First-principles data

Formula  Case  Method  Remark  Result
slab model of the orthorhombic Pca21 Hf0.5Zr0.5O2 (111) surface (free-standing, 5 cation layers)  polar axis c, Hf and Zr in alternate planes, at +3% biaxial strain, bare  r2SCAN+rVV10  not checked against measurements  mean bond length of O bound to 2 cations (at the polarization's positive face) 2.02 Å; mean Bader charge of O bound to 2 cations (at the polarization's positive face) -1.28 e; mean bond length of O bound to 3 cations (at the polarization's positive face) 2.15 Å; mean Bader charge of O bound to 3 cations (at the polarization's positive face) -1.33 e; mean bond length of O bound to 4 cations (at the polarization's positive face) 2.21 Å; mean Bader charge of O bound to 4 cations (at the polarization's positive face) -1.35 e
slab model of the monoclinic ZrO2 (001) surface (P21/c, free-standing, 7 cation layers)  bare  r2SCAN+rVV10  not checked against measurements  mean bond length of O bound to 2 cations (at the surface) 2.04 Å; mean Bader charge of O bound to 2 cations (at the surface) -1.28 e; mean bond length of O bound to 3 cations (at the surface) 2.07 Å; mean Bader charge of O bound to 3 cations (at the surface) -1.29 e; mean bond length of O bound to 4 cations (at the surface) 2.26 Å; mean Bader charge of O bound to 4 cations (at the surface) -1.38 e
free-standing rhombohedral (R3) HfO2(111) slab with 5 cation layers  indexed on a 5.1 × 5.1 × 5.1 Å cell, bare, faces named by its polarization as cut  r2SCAN+rVV10  not checked against measurements; the film left that phase as it relaxed, and what it became depends on the search  mean bond length of O bound to 2 cations (at the polarization's positive face) 2.01 Å; mean Bader charge of O bound to 2 cations (at the polarization's positive face) -1.29 e; mean bond length of O bound to 3 cations (at the polarization's positive face) 2.15 Å; mean Bader charge of O bound to 3 cations (at the polarization's positive face) -1.34 e; mean bond length of O bound to 4 cations (at the polarization's positive face) 2.16 Å; mean Bader charge of O bound to 4 cations (at the polarization's positive face) -1.34 e